First-principles data

[RPBE//rev-vdW-DF2] Nb(CH3)3Cl2 + SiI3 → Nb(CH3)3Cl + SiClI3 reaction with all species adsorbed on Si-terminated NbSi2(10-12) (remark: this method puts whole depositions too far uphill): reaction energy with each species adsorbed separately = 0.20 eV
[RPBE//rev-vdW-DF2] cleavage of bromine from surface-bound SiBr3, with SiBr2 and Br both staying adsorbed, on tetragonal MoSi2(112) terminated by silicon (remark: the saddle has no imaginary mode on a rigid slab; the saddle is mainly another motion than the bond's breaking): forward barrier E_a,fwd, referenced to the adsorbed reactant = 0.45 eV
[r2SCAN+rVV10] Pca2₁ ZrO2 with 6.25% Er on cation sites, compensated by vacancies on 1.56% of O sites, biaxially strained (-2%) (111) film, one Zr30Er2O63 special quasi-random supercell, monodomain state, direction 1 the long axis and direction 3 the polar axis, with P measured from fluorite: clamped-ion contribution to the piezoelectric constant e33 = 0.62 C/m², e33, ionic part = -2.66 C/m², clamped-ion elastic modulus C33 = 438 GPa
[r2SCAN-D4//ωB97X-D3(BJ)] dissociation of AlH2(CF3) into AlH(CF3) and H in the gas phase (remark: not checked against measurements): BDE at 0 K = 3.40 eV
[rev-vdW-DF2] Bi on Se's site in free-standing monolayer 2H-MoSe2: q at E_F = E_VBM + E_g/2 = -1 e
[DFT-r2SCAN] beta-N4Si3 in P63/m, No. 176, nearest-neighbor P_Si–C_Si pair, charge 0, C1 symmetry, atom: the defect's C, with 3 N as neighbours: Einstein frequency along the stiffest axis (all other atoms fixed) = 912 cm⁻¹, middle principal Einstein frequency of the atom with the rest of the lattice held fixed = 882 cm⁻¹, Einstein-oscillator wavenumber ν̃_E for one atom vibrating along its axis of smallest force constant in an otherwise rigid lattice = 393 cm⁻¹
[scalar-relativistic ωB97M-V] an isolated pair of neutral Mn and La atoms, lowest electronic state found, relative to the separate atoms (remark: not checked against measurements): two-body interaction energy at 1.3 Å separation = 30.86 eV, two-body interaction energy at 1.4 Å separation = 18.41 eV, two-body interaction energy at 1.5 Å separation = 10.76 eV, two-body interaction energy at 1.6 Å separation = 6.097 eV, two-body interaction energy at 1.8 Å separation = 1.714 eV, two-body interaction energy at 2 Å separation = 0.306 eV
[r2SCAN+rVV10] Ni adatom on Ni(111) (remark: this method missed its lab check on barriers): ΔE_hop, easy direction = 0.096 eV